[HSE] RuZn2Si, (10-10) film, about 10 Å thick (on the ordered crystal's own axes), with Rh for the outermost Ru (remark: doubtful): density of states N(E) averaged over approximately EF ± 0.2 eV = 0.245 states/eV per atom
[SOGGA] Ta2NbSiC4 (11-20) (P3m1), 8.2 Å thick film: density of states N(E) averaged over approximately EF ± 0.2 eV = 0.427 states/eV per atom
[GGA-PBEsol] SrPdAs (11-20) (P63/mmc), 4.2 Å thick film: density of states N(E) averaged over approximately EF ± 0.2 eV = 1.144 states/eV per atom
[DFT-LDA] CaIrSn (100) (P4/nmm), 6.6 Å thick film (remark: doubtful): density of states N(E) averaged over approximately EF ± 0.2 eV = 0.516 states/eV per atom
[HSE06+D3(BJ)] h-W2N3, two-dimensional crystal, 3L: density of states N(E) averaged over approximately EF ± 0.2 eV = 0.280 states/eV per atom
[HSE] RhCoNiAl3 (P3m1): density of states N(E) averaged over approximately EF ± 0.2 eV = 0.208 states/eV per atom, spin polarisation in the vicinity of the Fermi level = 30.01 %, highest spin moment of any atom = 1.502 μB
[GGA-PBEsol] SrMgAg2Ga2 (11-20) (P-3m1), 9.0 Å thick film (remark: doubtful): density of states N(E) averaged over approximately EF ± 0.2 eV = 0.504 states/eV per atom
[r²SCAN] Sr2Rh (111) (Fm-3m), 8.3 Å thick film: density of states N(E) averaged over approximately EF ± 0.2 eV = 1.060 states/eV per atom
[HISS] EuPdGe3 (I4mm) (remark: doubtful): density of states N(E) averaged over approximately EF ± 0.2 eV = 0.291 states/eV per atom, spin polarisation in the vicinity of the Fermi level = -3.25 %
[HSE] Au3Ag4, slab model of the (001) surface, ≈12 Å thick, Ag → Pd substitution at the outermost Ag sites: density of states N(E) averaged over approximately EF ± 0.2 eV = 0.261 states/eV per atom
[GGA-PBEsol] IrPt (001) (I41/amd), 11.6 Å thick film: density of states N(E) averaged over approximately EF ± 0.2 eV = 1.345 states/eV per atom
[vdW-DF3-opt2] MgPt2Al (100) (I4/mmm), 6.1 Å thick film: density of states N(E) averaged over approximately EF ± 0.2 eV = 0.419 states/eV per atom
[r²SCAN] D019 MoIr3 (0001), 8.7 Å thick film: density of states N(E) averaged over approximately EF ± 0.2 eV = 0.721 states/eV per atom
[DFT-LDA] Y2HfRh2 (P4/mbm): density of states N(E) averaged over approximately EF ± 0.2 eV = 0.746 states/eV per atom
[TM] NbNiSi2 (P4/nmm): density of states N(E) averaged over approximately EF ± 0.2 eV = 0.501 states/eV per atom, spin polarisation in the vicinity of the Fermi level = -13.70 %, highest spin moment of any atom = 0.349 μB
[SOGGA] PtCu2Al (F-43m): density of states N(E) averaged over approximately EF ± 0.2 eV = 0.323 states/eV per atom, mean carrier speed at the Fermi energy = 9.988 10⁵ m/s
[DFT-LDA] RuCoNi (C2/m), (100) surface, 20.9 Å film: density of states N(E) averaged over approximately EF ± 0.2 eV = 1.565 states/eV per atom, spin polarisation in the vicinity of the Fermi level = -7.97 %, highest spin moment of any atom = 1.380 μB
[r²SCAN] CaPd2SiP (100) (I4mm), 6.2 Å thick film: density of states N(E) averaged over approximately EF ± 0.2 eV = 0.461 states/eV per atom
[TM] Cu3Sn, slab model of the (111) surface, thickness ≈ 9 Å: density of states N(E) averaged over approximately EF ± 0.2 eV = 0.434 states/eV per atom
[GGA-PBEsol] Nb2Ru3In (110) (P4/mmm), 6.7 Å thick film: density of states N(E) averaged over approximately EF ± 0.2 eV = 0.675 states/eV per atom
[GGA-PBEsol] Zr2MoCu, (110) film, about 7 Å thick: density of states N(E) averaged over approximately EF ± 0.2 eV = 1.094 states/eV per atom
[optB88-vdW] Pd5Se4 (010) (P21/c), 9.2 Å thick film: density of states N(E) averaged over approximately EF ± 0.2 eV = 0.588 states/eV per atom
[r²SCAN] NbPt2, slab model of the (110) surface, thickness ≈ 10 Å: density of states N(E) averaged over approximately EF ± 0.2 eV = 0.550 states/eV per atom
[DFT-LDA] MgY3Ir2 (P4/mmm), (101) surface, 9.9 Å film: density of states N(E) averaged over approximately EF ± 0.2 eV = 0.753 states/eV per atom
[r²SCAN] KCuFCl2 (I4/mcm): density of states N(E) averaged over approximately EF ± 0.2 eV = 0.220 states/eV per atom
[DFT-LDA] La4SbSe2S (110) (Imma), 9.1 Å thick film: density of states N(E) averaged over approximately EF ± 0.2 eV = 0.413 states/eV per atom
[HSE] Sc2ZrN3 (10-10) (P-3m1), 8.3 Å thick film: density of states N(E) averaged over approximately EF ± 0.2 eV = 0.326 states/eV per atom
[r²SCAN] TaW4Mo5 (P4/mmm), (101) surface, 6.2 Å film (remark: doubtful): density of states N(E) averaged over approximately EF ± 0.2 eV = 0.839 states/eV per atom
[r2SCAN+SOC] SrRu2Ge2 (001) (Fddd), 9.7 Å thick film: density of states N(E) averaged over approximately EF ± 0.2 eV = 0.463 states/eV per atom
[MS-PBEl] In3AlP4 (R-3m), (11-20) surface, 5.7 Å film: density of states N(E) averaged over approximately EF ± 0.2 eV = 0.516 states/eV per atom
[HISS+SOC] Pd2Au6Al, (100) film, about 14 Å thick (on the ordered crystal's own axes), with Pt for the outermost Au: density of states N(E) averaged over approximately EF ± 0.2 eV = 0.284 states/eV per atom
[GGA-PBEsol] IrCo2Cu2Al5 (010) (C2/m), 6.0 Å thick film: density of states N(E) averaged over approximately EF ± 0.2 eV = 0.552 states/eV per atom